{"formula": "free-standing (001)-cut membrane of rutile-structured TiO2 (P42/mnm) comprising 10 cationic layers", "case": "2×2 cell, with 2 × (O replaced by 2 F) on each face per 84 Å² cell", "xc": "r2SCAN+rVV10", "remark": "not checked against measurements; these methods wrongly put other TiO2 phases below rutile", "energy relative to the bulk rutile (P42/mnm) phase and free HF and H2O at 0 K [meV per cation]": 204.1}